Formula & Symmetry & System & Theory & Interstitial hydrogen's donor level below the conduction-band bottom, by HSE06 [eV] & Defect's deepest level by HSE06, from the nearer band edge [eV] & Formation energy of interstitial H⁺ at the valence-band top, from H2 gas, by HSE06 [eV] \\
\hline
MoO$_3$ & I$\bar{4}$2d & interstitial H & the study of a defect in HSE06 (in r²SCAN's lattice) & 0.31 & 0.31 & -3.45 \\